{"compound": "Ag₃Cu₃NAs", "space_group": "Pmmm, no. 47", "method": "PET-OMAD-S (machine-learned potential)", "lowest zone-centre optic mode frequency (negative when imaginary) [cm^-1]": -250.6}